Compound & Space group & Method & Result \\
\hline
ordered LiGa0.8Al2.2O2N2 & Pmc21, no. 26 & HSEsol & theoretical energy gap 5.05 eV \\
yttrium monoiodide (YI) & P4/nmm, no. 129 & r²SCAN+rVV10 & enthalpy of formation -1.06 eV per atom \\